Calculated properties

1. CdZn3S2Se2 in P3m1: PBEsol hole mass (harmonic mean over directions) 0.351 m_e
2. Co6TiSiGe5 in P6mm, at 15 GPa: PBEsol lattice constant a 4.812 Å, lattice constant c 7.518 Å, density 8.731 g/cm³, mean distance to the nearest neighbour 2.367 Å, shortest distance from Co to its first shell of neighbours 2.330 Å, longest distance from Co to its first shell of neighbours 2.505 Å
3. Na2LiGa3S3Se3 in P31m, trigonal, P31m configuration, 33% heteroatomic pairs: WC (remark: doubtful: it includes the strain energy of another functional's geometry) formation energy -0.8 eV/atom
4. ordered MoS0.5Se1.5 in P3m1, trigonal: HSE06 calculated band gap 1.0 eV